DFT results

r2SCAN+rVV10 predicts that a (101)-oriented In5As3Se3 surface (Cm) has an E_surf of 0.64 J/m². r2SCAN+rVV10 gives a (101)-oriented stannite-type GaZn2CuSe4 surface an E_surf of 0.66 J/m².